Simulation summary

According to r2SCAN+SOC, the lanthanum copper gallium germanide La2Cu3GaGe4 (P-4m2) has an electronic density of states near the Fermi level (within about 0.4 eV) of 0.255 states/eV per atom.

At the DFT-r2SCAN level, PdPt3Si4 (Pm) shows an average distance d_avg from Pt to the 10 nearest atoms of 2.674 Å and an average distance d_avg from Pd to the 10 nearest atoms of 2.674 Å.

According to DFT-PBEsol, RbSc5Te2Se6 (Cm) has a reciprocal of the direction-averaged inverse hole effective mass of 0.259 m₀ and a mixing enthalpy with respect to C2/m RbSc5Te8 and C2/m RbSc5Se8 of 12.34 meV/atom.

According to DFT-PBEsol, the Ru-Pt-Al compound RuPt2Al4 (R-3m) has an elastic constant C33 of 299.5 GPa, an elastic constant C44 of 82.28 GPa, a Poisson's ratio (Hill) of 0.284, a longitudinal sound speed in the polycrystalline material of 5.596 km/s, a transverse wave speed c_T in a polycrystalline solid of 3.075 km/s and a Debye characteristic temperature from elastic data of 413.8 K.

According to PET-OMAD-S (machine-learned potential), Al on the Pt site (Al_Pt) (next to 9 Cu and 3 Pt) in Pt-Cu compound PtCu (Pmc2_1) (1 in 12) has a substitution energy of -1.23 eV.

According to DFT-r2SCAN, In substituting for Sc (site 2 of 3) in Sc3Se2 (Pnma) (1 in 24) has a substitution energy of 1.62 eV.

At the MS0 level, Fe on the Pd site (Fe_Pd) in sodium palladium hydride Na2PdH4 (I4/mmm) (1 in 4) shows a cell spin magnetic moment of 2 Bohr magnetons and a largest atomic spin magnetic moment of 2.047 Bohr magnetons.

According to PET-OMat-S (machine-learned potential), neutral H at an interstitial site (H_i) in Pb8S5Se3 (Pmm2) (32-atom cell, from the pure elements) has a defect formation enthalpy ΔH_f of 0.79 eV.

According to MACE-MPA-0 (machine-learned potential), the (010) facet of scandium silver tin sulfide ScAgSnS3 (Cmcm) (13.7 Å film) has a γ_surf of 0.11 J/m2.

According to BEEF-vdW, the (100) surface of Cs2HgClBr3 (Immm) (13.6 Å film) has an ionization potential of 5.56 eV.

According to DFT-HSE06, Cl substituting for As in zinc-blende AlAs (F-43m) (1 in 27) has a theoretical widest DOS gap near the Fermi level E_F of 1.881 eV. Experimentally, undoped AlAs (cubic, F-43m) has a band gap of 2.16 eV (indirect).

According to HISS+SOC, a freestanding sheet of Li2SeI6 (R-3) (3 layers) has an EA of 4.53 eV.

At the DFT-PBEsol level, Ta4C2SbAs (P-6m2) shows an elastic constant C33 of 357.9 GPa, an elastic constant C44 of 131.2 GPa, a Poisson's ratio (Hill) of 0.281, a longitudinal sound speed in the polycrystalline material of 5.221 km/s, a transverse wave speed c_T in a polycrystalline solid of 2.882 km/s and a Debye characteristic temperature from elastic data of 390.5 K.

At the SevenNet-0 (machine-learned potential) level, the lanthanum lutetium niobium oxide LaLu5Nb2O14 (C2/m) shows a VRH shear modulus G of 70.28 GPa, a Hill-averaged Young's modulus of 180.6 GPa, a maximum zone-centre vibrational frequency of the computational cell of 838.7 1/cm, a Poisson's ratio (Hill) of 0.285, a longitudinal sound speed in the polycrystalline material of 5.322 km/s and a transverse wave speed c_T in a polycrystalline solid of 2.919 km/s.

At the WC level, the (010) surface of Sn2GeSi (P21/m) (6.4 Å film, hydrogen-capped) shows a theoretical band gap of 1.25 eV.

According to PBEsol+D3(BJ), a freestanding sheet of bismuth telluride BiTe2 (C2/m) (2 layers) has an ionization potential of 4.59 eV.

According to EAM (force field), the (110) facet of W-Ag-Cu compound WAgCu (I4mm) (13.5 Å film) has a γ_surf of 1.68 J/m2.

At the HSE06+D3(BJ) level, the indium rhodium fluoride InRhF6 (C2/m) shows a theoretical widest DOS gap near the Fermi level E_F of 3.992 eV and a theoretical gap between the highest occupied and lowest unoccupied levels of 3.992 eV.

At the SG4 level, PbSnSeTe (Pmm2) shows a ΔH_f of -0.39 eV/atom.

At the r2SCANh level, a neutral Cr monovacancy (V_Cr) (site 3 of 3) in cesium chromium sulfide CsCr5S8 (C2/m) (28-atom cell) (remark: not the ground state; doubtful: a reported test of magnetic order or of stability may not show what is said of it) shows a cell spin magnetic moment of 24 Bohr magnetons and a largest atomic spin magnetic moment of 2.918 Bohr magnetons.

At the DFT-HSE06 level, the palladium silver oxide PdAgO2 (C2/m) shows a mean atomic volume of 13.9 Å3/atom.

At the DFT-PBEsol level, C substituting for O (site 1 of 2) in KSrNb2O6 (Cmmm) (1 in 18) shows a substitution energy of 6.58 eV.

At the DFT-HSE06 level, the cesium scandium fluoride CsSc2F7 (Cmmm) shows a theoretical widest DOS gap near the Fermi level E_F of 7.894 eV and a theoretical gap between the highest occupied and lowest unoccupied levels of 7.894 eV.

At the DFT-r2SCAN level, the (001) surface of AuIn (Cmcm) (6.4 Å film) shows a workfunction of 4.32 eV.